At the HSE06 level, the Ga(Ge) defect in HfTa2Ge2 (P4/mbm, no. 127) (1 in 12) shows a density of states within about 0.4 eV of the Fermi level of 0.204 states/eV per atom.
According to PBEsol, the (010) surface of Mg2LaPt (Cmcm) (15.5 Å film) has a work function of 2.8 eV.
At the HSE06 level, the neutral v(S) defect in CsBiSTe (R3m, no. 160) (28-atom cell) shows a calculated widest gap near the Fermi level of 1.174 eV and a calculated gap between filled and empty levels of 0.928 eV.
According to SevenNet-0 (machine-learned potential), Sc3O (P6_322, no. 182) (remark: without LO-TO splitting) has a highest zone-center phonon frequency of 265 cm⁻¹.